r²SCAN+rVV10 predicts that a substitutional Se impurity at the O site in alpha-MoO3 [Pnma] (on the 4c site with 1 Mo neighbours at a mean 1.67 Å) has a distance between Se and its nearest neighbor Mo in the 0 charge state of 2.17 Å and an off-centre displacement of the Se atom at charge 0 of 0.24 Å.